Computed values

Formula  Symmetry  System  Theory  Remark  Result
Pt3LiPd  P2/m, no. 10  -  PBEsol  -  theoretical VBM–CBM gap 0.00 eV
tantalum pentoxide (Ta2O5)  Cmmm, no. 65  (110) face, film 11.1 angstroms in thickness  PBE  -  average nearest-neighbor distance 1.915 Å; slab thickness between the outermost nuclei 9.587 Å; min. internuclear distance 1.841 Å
HfPtSe4  P-3m1, no. 164  antimony-on-selenium substitution (Sb_Se) (next to 3 Pt), dopant: Sb, 25%  LDA  -  electronic density of states near the Fermi level (within about 0.4 eV) 0.443 states/eV per atom
rock-salt zinc oxide  Fm-3m, no. 225  neutral zinc vacancy (V_Zn), 32 atoms/cell  r2SCAN  -  net spin magnetic moment per cell 2 μ_B; maximum spin magnetic moment on a single atom 0.125 μ_B
Fe2SnSi  P-6m2, no. 187  -  LAK  -  electronic density of states near the Fermi level (within about 0.4 eV) 0.432 states/eV per atom; spin polarization near the Fermi level 2.16 %; maximum spin magnetic moment on a single atom 2.414 μ_B
SnSiO4  Cmmm  (010) surface, 6.5 Å film  HSE06@PBE  -  theoretical Eg^dir 3.249 eV
rutile vanadium dioxide  -  (100) face, film 9.1 angstroms in thickness  PBEsol  -  electronic density of states near the Fermi level (within about 0.2 eV) 0.418 states/eV per atom; spin polarization near the Fermi level 86.85 %; maximum spin magnetic moment on a single atom 1.036 μ_B
CaZn2Sb2  P-3m1, no. 164  (10-11) face, film 13.8 angstroms in thickness  PBE  -  specific surface energy 0.28 J m⁻²
Pb5S3Se2  R-3m, no. 166  (11-20) face, film 8.5 angstroms in thickness  PBEsol  -  theoretical Eg^dir 1.204 eV
W2MoS6  -  neutral sulfur vacancy (V_S) (next to 3 W) in a sheet, 27 atoms/cell  PBE  -  ionization energy 5.72 eV
YInAl2O6  R3, no. 146  -  r2SCAN  -  average electron effective mass 0.39 m0
Na3ClI2  P-3m1  (11-20) surface, 8.8 Å film  BLYP  doubtful: it includes the strain energy of another functional's geometry  specific surface energy 0.13 J m⁻²
Ti5Ge3  P6_3/mcm, no. 193  neutral hydrogen in an interstitial position (H_i), in the titanium-rich limit, using a cell of 32 atoms  PET-OMAD-S (machine-learned potential)  -  E_form -0.81 eV
TiSnS3Se  P3m1, no. 156  bromine-on-selenium substitution (Br_Se), 1 out of 4  HSE06  -  theoretical energy separation between the highest filled and lowest empty states 0.000 eV
Ba3HfTi2O9  Pmm2, no. 25  neutral hafnium-on-barium antisite defect (Hf_Ba) (site 2 of 2), pure-element reservoirs, 30-atom supercell  MACE-MPA-0+D3(BJ) (machine-learned potential)  -  E_form 1.63 eV
GeBiSbTe4  R3m, no. 160  -  LDA  -  bulk modulus B0 42 GPa